Calculated properties

formula  space group  functional  calculated band gap [eV]
LaMo3N5  No. 4  r²SCAN  0.00